Al3Zr (I4/mmm), free-standing 1.15 nm diameter [100] nanowire, D023 structure, 24 atoms per repeat, as Al18Zr6 by r2SCAN (remark: not checked against measurements; magnetic here, unlike the bulk, perhaps spuriously) → energy per atom relative to the bulk crystal at 0 K 0.743 eV/atom, excess energy per unit nominal surface area at 0 K 1.98 J/m^2
Re (P6$_3$/mmc), free-standing 1.25 nm diameter [2-1-10] nanowire, 23 atoms per period by r2SCAN (remark: not checked against measurements) → energy per atom relative to the bulk crystal at 0 K 0.998 eV/atom, excess energy per unit nominal surface area at 0 K 3.40 J/m^2
Al$_2$Sc (Fd$\bar{3}$m), free-standing 1.16 nm thick (110) film, 9-atomic-layer slab with two Al-terminated surfaces by RPBE on rescaled r2SCAN geometries (remark: not checked against measurements) → energy ΔE above the bulk crystal at T = 0 K with Al metal as the reservoir for atoms in excess of stoichiometry 0.241 eV/atom, excess energy per unit nominal surface area at 0 K with metallic aluminum as the reference for surplus atoms 1.21 J/m^2
Ru$_2$Al$_3$ (I4/mmm), free-standing 1.34 nm diameter [100] nanowire, 32 atoms/cell, cell formula Al$_{19}$Ru$_{13}$ by r2SCAN (remark: not checked against measurements; magnetic here, unlike the bulk, perhaps spuriously) → energy ΔE above the bulk crystal at T = 0 K with Ru metal as the reservoir for atoms in excess of stoichiometry 0.605 eV/atom, excess energy per unit nominal surface area at 0 K with metallic ruthenium as the reference for surplus atoms 2.40 J/m^2